Al3Sc (Pm-3m, cubic), freestanding (110) thin film (t = 0.72 nm), 5-atomic-layer slab, Al termination on both surfaces, ordered O overlayer adsorbed on the upper one at a coverage of 4.2 atoms/nm², 300 K, current ∥ [001] by RPBE on rescaled r2SCAN geometries (remark: not checked against measurements) → ratio to the bulk's conductivity (at the same constant relaxation time) 0.406